Task: estimate the r2SCAN+rVV10 result for P substituting for Se (site 1 of 3) in Rb2Sb2SSe3 (P1) (1 in 12).
Answer: M_tot per cell 1 μB and maximum atom-resolved spin moment 0.287 μB

Q: What does r²SCAN give for a neutral vacancy on the bismuth sublattice (V_{Bi}) (11-fold site) in Mg₈Pt₂Bi₃ (#65) (relative to the pure elements, supercell of 26 atoms)?
A: The formation enthalpy is 0.96 eV.

Q: What does GGA-PBEsol give for the (110) surface of NaAlSe₂ (#122) (4.7 Å thick)?
A: The VBM depth below vacuum is 5.56 eV.

Task: estimate the HISS+SOC result for the (11-20) surface of MgCdSeTe (R3m) (8.8 Å film).
Answer: VBM depth below vacuum 6.25 eV

Task: estimate the PET-OMat-S (machine-learned potential) result for S substituting for Se in a sheet of CoSe (1 in 18).
Answer: substitution energy -0.43 eV

Task: estimate the BEEF-vdW result for neutral cobalt on the phosphorus site (Co_{P}) in CoP₂O₇ (#5) (relative to the pure elements, supercell of 30 atoms) (remark: doubtful: it includes the strain energy of another functional's geometry).
Answer: formation enthalpy 5.01 eV

Task: estimate the MACE-MPA-0+D3(BJ) (machine-learned potential) result for InRhBr₆ (#5).
Answer: bulk modulus B0 17 GPa

Q: What does r2SCAN+SOC give for the (101) surface of Nb₂Si (#140) (3.9 Å thick)?
A: The electronic density of states near the Fermi level (within about 0.2 eV) is 0.815 states/eV per atom.

Q: What does BEEF-vdW give for Li₂BaGeO₄ (#121) (remark: doubtful: it includes the strain energy of another functional's geometry)?
A: The ΔHf is -2.27 eV/atom.

Task: estimate the BEEF-vdW result for the (110) surface of Zr₅TaZn₄ (#123) (9.4 Å thick).
Answer: theoretical band-gap energy 0.00 eV

Task: estimate the rev-vdW-DF2 result for ZrH₂S₂ (#12).
Answer: bulk modulus B0 17 GPa

Task: estimate the PBE0 result for ZnCd₃Si₄As₈ (#5) (remark: doubtful: it includes the strain energy of another functional's geometry).
Answer: mixing energy relative to ZnSiAs₂ and CdSiAs₂ in the I4̄2d structure 8.388 meV atom⁻¹